Simulation summary

compound & space group & case & method & remark & result \\
\hline
Li2VSe2 & #115 & P-4m2 chemical order, 67% hetero-pairs & PBEsol & - & density of states within about 0.4 eV of the Fermi level 0.441 states/eV per atom; spin polarisation near the Fermi level 88.22 %; largest spin moment on one atom 2.483 μB \\
NbW6MoPt4 & #6 & (010) in-plane biaxial strain of -1% & PBEsol & - & density of states within about 0.4 eV of the Fermi level 0.705 states/eV per atom; energy relative to the unstrained cell 5.423 meV/atom; mean in-plane stress, positive in tension -5.530 GPa \\
Ta2TiCo9 & #164 & - & PBE & - & density of states within about 0.4 eV of the Fermi level 1.198 states/eV per atom \\
Cr3CuZn4 & #229 & - & PBEsol & - & density of states within about 0.4 eV of the Fermi level 0.599 states/eV per atom; largest spin moment on one atom 2.917 μB \\
InB5N3As3 & #8 & - & vdW-DF-cx & doubtful & density of states within about 0.4 eV of the Fermi level 0.049 states/eV per atom \\
cubic Mo4GaS8 & - & - & PBEsol & doubtful & density of states within about 0.4 eV of the Fermi level 0.369 states/eV per atom; spin polarisation near the Fermi level -14.40 % \\
pyrite-type IrO2 & - & (111) in-plane biaxial strain of +1% & PBE & doubtful & density of states within about 0.4 eV of the Fermi level 0.620 states/eV per atom \\
Ta4AlTe4Se4 & #216 & - & LAK & doubtful: the average over energy may be far from the value at the Fermi level itself, and can even change the other way & density of states within about 0.4 eV of the Fermi level 0.583 states/eV per atom \\
HfMoSi & #62 & - & PBEsol & - & density of states within about 0.4 eV of the Fermi level 0.433 states/eV per atom \\
TiMoP & Pmn21 & +2.4% biaxial strain in the (001) plane & optB86b-vdW & - & density of states within about 0.4 eV of the Fermi level 0.599 states/eV per atom \\
MoSTe & P3m1 & +1.5% biaxial strain in the (0001) plane & LAK & - & density of states within about 0.4 eV of the Fermi level 0.113 states/eV per atom \\
WTi3O8 & #10 & - & vdW-DF-cx & doubtful & density of states within about 0.4 eV of the Fermi level 0.398 states/eV per atom \\